First-principles data

Cd3Hg2Te5 (space group Imm2) was studied in DFT (PBEsol), where its formation energy equals -0.3 eV per atom. Nb2W3Al (space group #166) was studied in HSE06 hybrid DFT, where its formation energy equals -0.1 eV per atom. KLiTe (space group #62) was studied in r2SCAN+rVV10, where its formation energy equals -1.2 eV per atom. MgZnPbSnSe4 (space group #10) was studied in DFT (PBEsol), where its formation energy equals -0.6 eV per atom. Within r2SCAN meta-GGA, TaNb3Pt4 (space group Fmm2) is found to have a formation energy of -0.7 eV per atom. CaMnBr5Cl (space group #1) was studied in r2SCAN+rVV10, where its formation energy equals -1.6 eV per atom. Within vdW-DF-cx, HfSnPtS6 (space group #149) (remark: doubtful: it includes the strain energy of another functional's geometry) is found to have a formation energy of -0.8 eV per atom. HgPb2Sn3Te6 (space group C2/m) was studied in DFT-LDA (remark: doubtful: it includes the strain energy of another functional's geometry), where its formation energy equals -0.2 eV per atom. CdGa4Bi4Te (space group R3m) was studied in DFT (PBEsol), where its formation energy equals 0.0 eV per atom. TiVC (space group #109) was studied in DFT (PBEsol), where its formation energy equals -0.6 eV per atom. Within r2SCAN meta-GGA, CdBiP (space group #24) is found to have a formation energy of 0.0 eV per atom. TaNb2Al9 (space group #69) was studied in WC, where its formation energy equals -0.4 eV per atom. LiNbRhTl (space group #216) was studied in HSE06 hybrid DFT, where its formation energy equals -0.3 eV per atom. Within r2SCAN-L, LaSc3S4 (space group #221) is found to have a formation energy of -2.0 eV per atom. Within r2SCAN+D3(BJ), Ca3Mg3In2 (space group #189) (remark: doubtful: it includes the strain energy of another functional's geometry) is found to have a formation energy of -0.3 eV per atom. BaCa8P6 (space group #148) was studied in DFT (PBEsol), where its formation energy equals -1.1 eV per atom. In6SbAs5 (space group #8) was studied in BEEF-vdW, where its formation energy equals -0.1 eV per atom. WPt2In (space group P4/mmm) was studied in OFR2, where its formation energy equals -0.3 eV per atom. Experiment gives Mg2TiO4 (Fd-3m) a formation enthalpy of -2163.3 kJ/mol (298 K). Within r2SCAN meta-GGA, magnesium orthotitanate (space group #55) is found to have a formation energy of -3.1 eV per atom. SrAuLiSi2 (space group I-4m2) was studied in HSE06 hybrid DFT, where its formation energy equals -0.5 eV per atom. NaAgAl2S2Te2 (space group #5) was studied in r2SCAN meta-GGA, where its formation energy equals -0.9 eV per atom. Within PET-OMAD-S (machine-learned potential), ordered Mg0.25Cd0.25Zn0.5S (space group #111) is found to have a formation energy of -0.9 eV per atom. Experimentally, Ag2GeS3 (Cmc21) has a formation enthalpy of -198 kJ/mol (298 K, EMF). Within r2SCAN meta-GGA, Ag2GeS3 (space group #36) is found to have a formation energy of -0.3 eV per atom. AuCu2Sn (space group #119) was studied in PET-OMat-S (machine-learned potential), where its formation energy equals 0.0 eV per atom. Within r2SCAN meta-GGA, TiNb2RuN4 (space group #25) is found to have a formation energy of -1.0 eV per atom. ordered Ge1.5Sn1.5C (space group #8) was studied in BLYP, where its formation energy equals 0.6 eV per atom. Y2ScInO (space group #123) was studied in MACE-MPA-0 (machine-learned potential), where its formation energy equals -1.5 eV per atom. LaAgCuIn3 (space group #187) was studied in DFT (PBEsol), where its formation energy equals -0.3 eV per atom. Within HSE06 hybrid DFT, Bi2Sb4O8Te (space group #2) is found to have a formation energy of -1.1 eV per atom. Cu2CdSnSe3S (space group #8) was studied in r2SCAN+D3(BJ)+SOC, where its formation energy equals -0.5 eV per atom. MgLa2TiO6 (space group #12) was studied in r2SCAN+D3(BJ)-ATM, where its formation energy equals -3.6 eV per atom. Within r2SCAN+SOC, Mg3Zr2Ru (space group #123) is found to have a formation energy of -0.2 eV per atom.